Calculated properties

When Cs2O (R-3m) is measured, the formation enthalpy is -346 kJ/mol (hexagonal, 298 K). Calculations on anti-CdCl2-type cesium monoxide with HSE06+D3 yield a ΔEf of -1.08 eV atom⁻¹. Calculations on Zr3AlSi5 (zirconium aluminum silicide) in Cmcm with r2SCAN yield a ΔEf of -0.65 eV atom⁻¹. Calculations on YScMg6 intermetallic in P-43m with r2SCAN yield a ΔEf of 0.01 eV atom⁻¹. With HSEsol, we obtain for BaAgSb (barium silver antimonide) in P63/mmc a ΔEf of -0.93 eV atom⁻¹. Calculations on Be3TaN3 (beryllium tantalum nitride) in P63/mmc with r2SCAN yield a ΔEf of -1.22 eV atom⁻¹. Calculations on PrPtSb in P63mc with r2SCAN yield a ΔEf of -1.26 eV atom⁻¹. With r2SCAN, we obtain for PtZn3 in I4/mmm a ΔEf of -0.44 eV atom⁻¹. With r2SCAN+rVV10, we obtain for Hg2Cd3O4(OH)Cl in C2/m a ΔEf of -1.01 eV atom⁻¹. Measurements on Ca3SiO5 (phase not stated) find a formation enthalpy of -688.4 kcal/mol (298 K). With r2SCAN, we obtain for Ca3SiO5 in P4/ncc a ΔEf of -3.29 eV atom⁻¹. Calculations on Ba7CuAl17Se32 (barium copper aluminum selenide) in P1 with r2SCANh yield a ΔEf of -1.45 eV atom⁻¹. With r2SCAN, we obtain for Ba3Sr2Sc4NbO13 in P-1 a ΔEf of -3.35 eV atom⁻¹. Calculations on Cs8Pb7SnO12 (cesium lead tin oxide) in P1 with HSE06 yield a ΔEf of -1.19 eV atom⁻¹.